Compound & Symmetry & Functional & Result & experiment \\
\hline
Rb$_3$CoO$_4$ & Imm2 & r2SCAN+U shifted to the HSE06 gap & refractive index at 589 nm (along a) 1.91; refractive index at 589 nm (along b) 1.91; refractive index at 589 nm (along c) 1.90 & - \\
Sc3SeI4Cl3 & P3m1 & r2SCAN+rVV10 shifted to the HSE06 gap & refractive index at 589 nm (across c) 2.36; refractive index at 589 nm (along c) 2.19 & - \\
CuNiV$_4$O$_{12}$ & C2 & r2SCAN+U shifted to the HSE06 gap & refractive index at 589 nm (at 8° from c) 2.02; refractive index at 589 nm (nearly perpendicular to the bc plane) 2.16; refractive index at 589 nm (along b) 2.16 & - \\
GaSe$_2$ & Pm & r2SCAN+rVV10 shifted to the HSE06 gap & refractive index at 589 nm (along b) 2.74; refractive index at 589 nm (at 35° from a) 2.86; refractive index at 589 nm (at 48° from c) 3.44 & - \\
AuGaO2 & R-3m & r2SCAN shifted to the HSE06 gap & refractive index at 589 nm (across c) 2.92; refractive index at 589 nm (along c) 2.35 & - \\
Mn$_2$O(PO$_4$)$_2$ & Pnma & r2SCAN+U shifted to the HSE06 gap & refractive index at 589 nm (along a) 2.29; refractive index at 589 nm (along b) 2.40; refractive index at 589 nm (along c) 2.16 & - \\
C$_{22}$H$_{16}$CuN$_{10}$O$_6$ & P$\bar{1}$ & r2SCAN+rVV10 shifted to the HSE06 gap & refractive index at 589 nm (at 47° from c) 1.57; refractive index at 589 nm (at 30° from b) 2.00; refractive index at 589 nm (at 32° from a) 2.09 & - \\
Ba2Tb2Cu2Ti2O11 & P4/mmm & r2SCAN shifted to the HSE06 gap & refractive index at 589 nm (across c) 2.45; refractive index at 589 nm (along c) 2.14 & - \\
Tc2O5F4 & P21/c & r2SCAN+rVV10 shifted to the HSE06 gap & refractive index at 589 nm (along b) 1.92; refractive index at 589 nm (at 5° from a) 2.09; refractive index at 589 nm (nearly perpendicular to the ab plane) 2.22 & - \\
Li$_4$CeY$_3$S$_8$ & R$\bar{3}$m & r2SCAN shifted to the HSE06 gap & refractive index at 589 nm (across c) 2.25; refractive index at 589 nm (along c) 2.15 & - \\
N & R$\bar{3}$c & r2SCAN+rVV10 shifted to the HSE06 gap & refractive index at 589 nm (across c) 1.34; refractive index at 589 nm (along c) 1.40 & N2 (solid): refractive index 1.22 (4 K) \\
Sr$_2$Bi$_4$Ti$_5$O$_{18}$ & P1 & r2SCAN shifted to the HSE06 gap & refractive index at 589 nm (at 38° from c) 2.34; refractive index at 589 nm (at 29° from b) 2.34; refractive index at 589 nm (at 14° from a) 2.39 & - \\
SbNS & P2$_1$/c & r2SCAN+rVV10 shifted to the HSE06 gap & refractive index at 589 nm (nearly perpendicular to the bc plane) 2.19; refractive index at 589 nm (along b) 2.77; refractive index at 589 nm (at 9° from c) 2.78 & - \\
KCuCrCl6 & C2 & r2SCAN+U+rVV10 shifted to the HSE06 gap & refractive index at 589 nm (at 33° from c) 1.75; refractive index at 589 nm (at 36° from a) 1.85; refractive index at 589 nm (along b) 1.91 & - \\
CdPaTaO$_6$ & P$\bar{3}$1c & r2SCAN shifted to the HSE06 gap & refractive index at 589 nm (across c) 2.20; refractive index at 589 nm (along c) 1.97 & - \\
LaAs$_3$S$_6$ & P2$_1$/m & r2SCAN+rVV10 shifted to the HSE06 gap & refractive index at 589 nm (at 26° from a) 3.06; refractive index at 589 nm (at 44° from c) 3.66; refractive index at 589 nm (along b) 4.12 & - \\